Simulation summary

O on N's site with added H near the interface of Si3N4 on the polar faces of GaN, 1.4 Å into the GaN from its (0001) gallium-face interface with Si3N4 (interface 1) by TASK (remark: one site in one model; shallow levels aren't counted; its depth differs with its charge) -> stable charge state at the VBM of GaN 2 e, q (E_F at GaN CBM) 0.00 e
SiHCl3 adsorbed on Co/Si-terminated CoSi(100) precovered with 3.4 CH2CHCH2 per nm², 1.17 nm² cell by RPBE//rev-vdW-DF2 (remark: the same calculation in rev-vdW-DF2 missed its lab check on clean surfaces; the layer rearranges into a higher form than its reference, and a lower one may exist; a pose with a barely broken bond is lower; an adsorbed state may be short-lived; it may split as it lands) -> change in adsorption energy relative to the clean surface (positive = weaker binding) 1.08 eV
Si-site vacancy close to the interface of a Hf0.5Zr0.5O2/SiO2 bilayer on Si(001), 7.2 Å into the Si from interface 1, upper (001) face of Si against SiO2, site bonded to 4 Si, E_F at the Si VBM, vs. Si by HSE06 (remark: one site in one model; not checked against measurements) -> formation energy for a defect charge of -2 5.67 eV
gallium nitride GaN (P63mc, no. 186), N recoil, wurtzite phase, primary knock-on atom with 4 Ga nearest neighbors, 192-atom simulation cell, T = 0 K, initial velocity along [-0.37 1 -0.63 0.32], 20° from the vector to a nearest neighbor, aimed 0.7 Å wide of the Ga atom 1.8 Å ahead, one 29.7 eV recoil event by r2SCAN molecular dynamics -> displacement of the primary knock-on atom from its lattice site at 293.3 fs 3.38 Å, displacement of the primary knock-on atom from its lattice site at 438.9 fs 3.45 Å
intermetallic AuAl2 (Fm-3m, no. 225), freestanding 1.7-nm-thick (100)-oriented thin film, 11 atomic layers, symmetric Al termination by PBEsol on rescaled r2SCAN geometries (remark: not checked against measurements) -> E − E_bulk per atom (0 K, μ of excess atoms set to that of metallic Al) 0.217 eV/atom, surface energy per nominal area at 0 K (excess atoms referenced to Al metal) 1.64 J/m^2
the reaction AlH3(N(CH3)3)* → AlH2(N(CH3)3)* + H* on Rh(111) precovered with 2.5 Me-amd per nm², 1.57 nm² cell, Me-amd: N,N'-dimethylacetamidinate by RPBE//rev-vdW-DF2 (remark: it may split as it lands) -> forward barrier E_a,fwd, referenced to the adsorbed reactant 0.10 eV
an extra Ag atom in organosilicate glass (SiCOH) with one methyl group to three Si, charge 0, mean over cells by DD-PBE0 on r2SCAN geometries (remark: not checked against measurements; the glass is a bond-switching model; a lower path may be missing) -> energy barrier to migrate 10 Å from the most stable site 0.53 eV
Ru(0001) without adsorbates, one impact of a neutral 50 eV Ar atom, at normal incidence, lateral offsets 0.77 Å from Ru at the top and 1.30 Å from Ru 2.0 Å down from the top, surface at 0 K, at F_max on the projectile by r²SCAN (remark: not checked against measurements; one trajectory, not a mean) -> potential energy V (zero for the slab at rest with the projectile far away) 27.86 eV
the reaction SiBr3Cl* → SiBr3* + Cl* on Sc/Si-terminated ScSi(010) (axes c < a < b) by RPBE//rev-vdW-DF2 (remark: not checked against measurements) -> reaction energy for separately adsorbed reactants and products -1.38 eV
interstitial H near the HfO2/InAs(001) interface, the InAs being In-terminated, 2.1 Å into the InAs from interface 1, the upper cation-terminated (001) face of InAs against HfO2, bonded to 1 As at charge +1, bonded to 1 In at charge -1 by HSE06 (remark: one site in one model) -> total spin magnetic moment (q = -1) 0.00 Bohr magnetons, closest-neighbor bond length of the H atom, to In, charge state -1 1.825 Å, q_IAO(H), charge state -1 -0.20 e
β-Ga2O3 (C2/m), Be on Ga's site next to F on O's site, charge +1, spin 1/2, on the Ga site with 4 O at a mean 1.84 Å and the O site with 3 Ga at a mean 1.91 Å, about C1 symmetry, nucleus: Ga with 6 O at 1.91 to 2.13 Å, 2.13 Å from the atom with the most spin by r2SCAN on HSE06 geometries (remark: the isotropic part lacks core polarization; in a test radical the isotropic part was over 25% off the all-electron value) -> Fermi contact term for ⁶⁹Ga -34.7 MHz, b(⁶⁹Ga) (axial hf term, A∥ = a + 2b) -0.64 MHz
molybdenum nitride MoN (Pnma, no. 62), tantalum diffusing by the vacancy mechanism, substituting for Mo, with an Mo vacancy partner, cell setting b < c < a by PBEsol on r2SCAN geometries (remark: not checked against measurements; the perfect host can distort, which makes this less sure) -> E_b(solute–vacancy), with E_b > 0 for attraction 0.25 eV
polar orthorhombic (Pca21) Hf0.5Zr0.5O2 with Eu on 12.5% of the cation sites and compensating vacancies on 3.12% of the O sites, stress-free, one quasi-random Hf14Zr14Eu4O62 cell, single domain, axis 1 the long one and 3 along the polarization as counted from fluorite by r²SCAN (remark: not checked against measurements) -> piezoelectric strain coefficient d33 -0.9 pm/V, piezoelectric strain coefficient d31 0.7 pm/V, piezoelectric strain coefficient d32 -3.0 pm/V, piezoelectric strain coefficient d15 2.7 pm/V, piezoelectric strain coefficient d24 9.5 pm/V, piezoelectric strain coefficient d33,f of a laterally clamped film, along c -1.73 pm/V
zircon-type HfSiO4, vacancy-hydrogen pair (Vac_O–H_i), C1 geometry, q = -2 by r²SCAN -> minimum H-Hf bond distance at the defect in the 96-site cell with one k-point 1.854 Å, total spin moment m_spin 1 Bohr magnetons
WCl6(ads) → WCl5(ads) + Cl(ads) on Si-terminated tetragonal WSi2(112), N(CH3)2-precovered at 3.2 nm⁻², slab area 1.24 × 10⁻¹⁴ cm² per cell by RPBE//rev-vdW-DF2 (remark: the top lies below the separated reactants or products) -> transition-state destabilization relative to the clean surface, both energies referenced to the gas (positive = less stable) 1.14 eV
MgO (Fm-3m), B on Mg's site next to B on Mg's site, charge +2, Ci symmetry, local vibrational mode: the 7th highest of 8, shared by the defect's B and B by r²SCAN -> proportion of the vibrational mode's kinetic energy carried by one atom of the defect's boron pair 0.31, fractional contribution to the mode's kinetic energy from the defect's other boron atom 0.28, fraction of the mode's kinetic energy on an O atom 1.38 Å from the defect's B (larger fraction of 2 such atoms) 0.04, fraction of the mode's kinetic energy on an O atom 1.41 Å from the defect's B (larger fraction of 2 such atoms) 0.04, proportion of the vibrational mode's kinetic energy carried by an O neighbour 1.38 Å away from the B of the defect (lesser share of 2 such neighbours) 0.04, proportion of the vibrational mode's kinetic energy carried by an O neighbour 1.41 Å away from the B of the defect (lesser share of 2 such neighbours) 0.04
bare Ir(111), band of the in-plane vibration of H bonded to three Ir (mixed with the wag of SiH2 bonded to three Ir; the higher in wavenumber of 2 such; one mode per cell) at the reacting site before the step SiH3* → SiH2* + H* (earlier: SiH4 dissociates at its bond to H), 1.0 nm² cell by r2SCAN+rVV10 (remark: not checked against measurements; one H had left the Si atom beforehand, which the equation doesn't show) -> IR intensity per cell from the dynamic dipole normal to the surface 0.2 km/mol
Al(CH3)2Cl* dissociation into Al(CH3)2* and Cl* on Al-terminated Al3Ta(110) with 17.9 preadsorbed Ta atoms per nm², slab area 1.4 × 10⁻¹⁴ cm² per cell by RPBE//rev-vdW-DF2 (remark: a bond is so stretched that an adsorbate may be little more than its pieces; an adsorbed state may be short-lived; it may split as it lands; no saddle was found on the path) -> energy barrier of the proposed pathway from the adsorbed reactant 0.29 eV
molybdenum on the Ni sublattice at the Σ3 (111)[1-10] symmetric tilt grain boundary in NiAl with the CsCl structure, 7.04 solutes per nm² of boundary by LAK + Landauer transport (remark: the same calculation in r2SCAN missed its lab check on pure metals' clean boundaries; may not be converged) -> solute contribution to the specific grain boundary resistance -0.071 fΩ m², resistance-area product 0.647 fΩ m², ⟨R⟩, average electron reflection probability 41.1 %, Landauer conductance per unit cross-sectional area 0.6345 ×10¹⁵ S/m²
monolayer hexagonal BN (h-BN), freestanding, one impact of a neutral 50 eV Ar atom, incident at 75° from the normal, on a line that passes 1.75 Å from N at the top and 1.78 Å from B at the top, slab at 0 K, depths below the host's highest atom, negative above it by r2SCAN molecular dynamics (remark: one trajectory, not a mean) -> depth of the impinging particle after 108.9 fs of simulation time -3.57 Å
magnesium zinc selenide MgZn7Se8 (F-43m, no. 216), carbon substituting for zinc (CZn), ordered alloy, 24g Wyckoff site, 4-fold Se coordination, average bond length 2.46 Å by r²SCAN -> Q_Bader(C), q = +2 -0.39 e, Q_Bader(C), q = +1 -0.42 e, Q_Bader(C), q = 0 -0.15 e, Q_Bader(C), q = -1 -0.59 e
Si(100)-(2×1), with one OH and one H on each dimer, and every OH on the same side of the row, Si atom (bonded to 2 H, and to O of the surface) of intact adsorbed SiH2, coverage 0.85 per nm² by HSE06 ΔSCF on r2SCAN+rVV10 geometries (remark: not checked against measurements; the surface is metastable, as it has a lower form; at best metastable, as a reacted form is lower) -> ΔE_B(Si 2p3/2) relative to Si bound to 2 H in SiH2(g) -3.88 eV
Ge(100) 2×1 with both atoms of every dimer bearing one Cl, and F in place of 1.6 Cl per nm², periodic surface cell, 1.28 nm² in area by RPBE//r2SCAN+rVV10 (remark: r2SCAN+rVV10 missed its lab check on level shifts) -> change in vacuum level on surface modification, aligned to the potential in the slab interior 0.14 eV
SiC (F-43m), Ta on Si's site at the Si core of the Lomer edge dislocation, Burgers vector 1/2⟨110⟩, line along ⟨110⟩, glide plane (001), core structure: 5/7 ring, one defect per 12.3 Å of line by dielectric-dependent r2SCAN hybrid on r2SCAN geometries (remark: the same calculation in r2SCAN missed its lab check in Si; the crystal between the cell's cores is strongly sheared) -> segregation energy to the dislocation for charge state +1, sign chosen so that positive means attraction 1.49 eV
α-quartz SiO2, hafnium-tin pair (HfSi–SnSi), charge +1, spin 1/2, about C1 symmetry, nucleus: Sn with 4 O at 1.90 to 2.01 Å, part of the defect, 2.01 Å from the atom with the most spin by DD-PBE0 on HSE06 geometries -> spin density integrated over the atom's Voronoi cell -0.008 electrons
amorphous In-Ga-Zn oxide (In:Ga:Zn = 5:1:3), Zn atom (bonded to 4 O; 2.34 Å from the defect) at interstitial H (charge -1; as a hydroxyl; nearest metals Zn at 2.3 Å, Zn at 2.4 Å, In at 2.5 Å, Zn at 2.7 Å and Ga at 2.8 Å) by r²SCAN (remark: such values missed their lab check; a learned potential made the glass; the structure isn't a minimum in HSE06; it may ionize in a larger cell; metals trap two of the electrons, and in HSE06 such forms are almost never as stable as charge +1; includes a lasting rearrangement of the glass) -> ⁶⁷Zn NMR quadrupolar coupling parameter C_Q 20.6 MHz, quadrupolar asymmetry parameter η_Q 0.73
α-SnO, yttrium-yttrium pair (YSn–YSn), charge +2, atom: Y with 5 O at 2.12 to 2.25 Å, part of the defect by r2SCAN ΔSCF (remark: such values missed their lab check, which had only other elements) -> Y 3d initial-state CLS vs. Y_Sn (q = +1) -0.97 eV
the aqueous cleavage of the Si-O bond of Si(OH)2-O in the ring Si(OH)2O(SiH2O) (a cluster model of strained SiO2) by HF with HCl, 3 further explicit waters, etchant at 1 mol/L, its parts already together, associative path by r2SCAN-D4/SMD//B3LYP-D4 (remark: this method missed its lab check) -> Gibbs free energy barrier at 25 °C (largest rise from the reactants or any preceding minimum) 23.6 kJ/mol, log10 of the Eyring rate constant per bond (s⁻¹) at 25 °C and 1 M preassociated etchant 8.7
magnesium cadmium telluride Mg3CdTe4 (P-43m, no. 215), silver substituting for cadmium (AgCd), alloy with ordered site occupancies by r2SCAN+rVV10 -> unpaired-spin count for q = 0 1, unpaired-spin count for q = -1 0.0
C (Fd-3m), Y on C's site, net spin 0 μB at charge +1 and 1 μB at charge 0 by r²SCAN (remark: the spin is unsure; may be a broken-symmetry spin state; such values missed their lab check) -> emission FWHM at 0 K for electron capture in charge state +1 0.17 eV, PL band width W(0 K) for hole capture by the 0 state 0.16 eV
the aqueous cleavage of the Ge-H bond of Ge(GeH3)3-H (a cluster model of germanium) by NH2O⁻, 3 further explicit waters, etchant at 1 mol/L, an alternative to the lowest path found, associative path by ωB97M-V/C-PCM//B3LYP-D4 (remark: this method missed its lab check; the vibrations don't confirm a saddle; ωB97M-V's barriers for Ge and SiGe are far above those from measured etch rates) -> Gibbs free energy barrier at 25 °C (largest rise from the reactants or any preceding minimum) 120.2 kJ/mol
monoclinic HfO2 (P21/c), S on O's site next to interstitial H, charge 0, spin 1/2, on the O site with 3 Hf at a mean 2.08 Å, about C1 symmetry, nucleus: O with 4 Hf at 2.14 to 2.28 Å, 4.58 Å from the atom with the most spin by r2SCAN on HSE06 geometries (remark: this charge is never the stable one; in a test radical the isotropic part was over 25% off the all-electron value) -> ¹⁷O hyperfine coupling (A_xx + A_yy + A_zz)/3 -13.6 MHz, A_dip(¹⁷O) (A∥ = A_iso + 2A_dip) -2.34 MHz